bare NiAl(110), surface Al atom (bonded to 6 Ni and 4 Al, and to F of the adsorbate; 0.1 Å above the adsorbate-free surface's top heavy atom) beside intact adsorbed SiMe3F, coverage 1.08 per nm² by r²SCAN+rVV10 -> Al-Ni bond length (min) 2.50 Å, length of the longest aluminum–nickel bond 2.65 Å, shortest Al–Al bond 2.87 Å, largest bonded Al–Al distance 3.01 Å, Al–F bond length to the adsorbate 2.07 Å